PET-MAD-S 1.6 (machine-learned potential) predicts that Nb4TeS7 (P3m1) (remark: doubtful: it includes the strain energy of another functional's geometry) has an energy of mixing from NbTe2 and NbS2 in the P-3m1 structure of 2.895 meV/atom.